Computed values

r²SCAN+rVV10 run on W(CO)6 on a fluorinated monoclinic HfO2(001) slab with 7.6 F in bridging sites per nm², molecular adsorption, coverage 0.95 nm⁻² (remark: one of several forms of this termination; the surface is metastable, as it has a lower form) finished: shortest bond from adsorbate O to surface Hf = 2.50 Å, largest change in W-C bond length on adsorption = -0.024 Å, largest change in C-O bond length on adsorption = 0.012 Å